r²SCAN + dilute-defect thermodynamics gives Zr2Si (I4/mcm) (0.2 at.% excess Zr) (remark: this method missed its lab check on diffusion in compounds) an effective activation energy of Si vacancy diffusion along the c axis at 300 °C (formation + migration) of 1.95 eV, an effective activation energy of Zr vacancy diffusion along the c axis at 300 °C (formation + migration) of 6.67 eV, an effective activation energy for diffusion along c via the Zr antisite-vacancy pair at 300 °C (formation + migration) of 2.22 eV, an effective activation energy for divacancy-mediated diffusion along the c axis at 300 °C (formation + migration) of 5.62 eV, an effective activation energy of Si interstitial diffusion along the c axis at 300 °C (formation + migration) of 6.59 eV and an effective activation energy of Zr interstitial diffusion along the c axis at 300 °C (formation + migration) of 5.76 eV.